Rb₃LiCe₂O₆ (C2/m, no. 12) by r2SCAN => first-neighbor distance r(Ce–O) 2.27 Å, first-neighbor distance r(Li–O) 2.42 Å, first-neighbor distance r(Rb–O) 2.82 Å